DFT results

Calculations on B2 C2 Ca1 in I4/mcm, tetragonal with PET-OMat-S (machine-learned potential) yield a V/N of 10.7 A^3/atom.

Calculations on Ba1 Sb2 Th1 in R3̄m, rhombohedral with MACE-MPA-0 (machine-learned potential) yield a V/N of 38.0 A^3/atom.

Calculations on As1 Te1 in Fm3̄m, cubic with PBEsol yield a V/N of 25.0 A^3/atom.

Calculations on Al1 Nb6 Pt1 in Pm3̄, cubic with PET-OMat-S (machine-learned potential) yield a V/N of 17.7 A^3/atom.

Calculations on Zr3Ti2N5 in I4/mmm with PET-OMat-S (machine-learned potential) yield a V/N of 11.3 A^3/atom.

With PET-OMat-S (machine-learned potential), we obtain for Ge8 S2 Se7 Sn2 Te1 in Pm, monoclinic a V/N of 24.7 A^3/atom.

Calculations on Cd1 Cs1 F5 K1 Rb1 in Imm2, orthorhombic with PBEsol yield a V/N of 20.0 A^3/atom.

Calculations on As1 Sb2 Y3 in Fmmm, orthorhombic with HSE06 yield a V/N of 28.0 A^3/atom.

With r²SCAN+SOC, we obtain for Al1 C2 Hf1 in P4/mmm, tetragonal a V/N of 11.4 A^3/atom.

Calculations on Ta1 W6 in I4/mmm, tetragonal with PBEsol yield a V/N of 15.9 A^3/atom.

Calculations on SrSiV2O8 in P-3 with PET-OMat-S (machine-learned potential) yield a V/N of 14.0 A^3/atom.

With HSE06+D3, we obtain for Cd1 Se3 Zn2 in P2₁/m, monoclinic a V/N of 23.6 A^3/atom.

With r²SCAN, we obtain for Ag1 Al1 S1 Te1 in Cc, monoclinic a V/N of 25.6 A^3/atom.

With r²SCAN, we obtain for Al2 Ni3 Pd6 Pt5 in C2, monoclinic a V/N of 14.1 A^3/atom.

With rVV10, we obtain for Hf1 Se1 Ta1 in P4/nmm, tetragonal a V/N of 20.7 A^3/atom.

With MEAM (force field), we obtain for Co4 Pd1 in R3̄m, rhombohedral a V/N of 11.9 A^3/atom.